DFT-PBEsol predicts that TiTa2NbO8 (space group Immm) (at 4 GPa) has a density of states within about 0.4 eV of the Fermi level of 0.511 states/eV per atom.

DFT-r2SCAN gives an atomically thin sheet of ordered W₀.₅Mo₀.₅S₂ a lowest optical phonon at the zone centre (negative if imaginary) of 145.9 cm⁻¹.

vdW-DF2 gives PbGe₇ (space group P3m1) a formation energy of 0.10 eV per atom.

DFT-r2SCAN gives CrSi₂ (space group P6₄22) (uniaxially strained by +2.4% along [0001], zero transverse strain) a lowest optical phonon at the zone centre (negative if imaginary) of 207.0 cm⁻¹.